Task: estimate the HSE06 ΔSCF result for an Al atom (bonded to 4 O at 1.78 to 1.86 Å and 1 Cl at 2.49 Å; bonded to the added Cl; at the interface) at an O vacancy with added 2 Cl (charge +2; 1.2 Å into the amorphous InGaZnO4 from the interface) in a stack of a-Al<sub>2</sub>O<sub>3</sub>/a-InGaZnO<sub>4</sub> stack (remark: atoms' shifts narrowly missed their lab check; one small model of the interface; includes a wider rearrangement of the stack; the frozen core made Al's shifts 12% off in test molecules).
Answer: ΔBE (Al 2p, same atom, with defect minus without) 1.39 eV

Q: What does PBEsol ΔSCF on r2SCAN geometries give for the Ge<sub>Al</sub>–Zr<sub>Al</sub> pair in α-aluminum oxide [R-3c, no. 167] (charge -2, atom: Al with 3 O at 1.79 Å, 2.5 Å from the defect) (remark: such values missed their lab check, which had only other elements; less sure, as charge may have moved towards the hole)?
A: The Al 2p core-electron binding energy shift (ΔCEBE) relative to the pristine lattice is -1.19 eV.